ordered Sn0.5Si2.5C (space group #111) | DFT-PBEsol | volume 16 Å³/atom
Pd3PtP (space group #12) | DFT-r2SCAN | volume 15 Å³/atom
GaIn2NSb2 (space group #156) | DFT-r2SCAN | volume 26 Å³/atom
HgMg3TeSe3 (space group #160) | PBEsol+D3 | volume 28 Å³/atom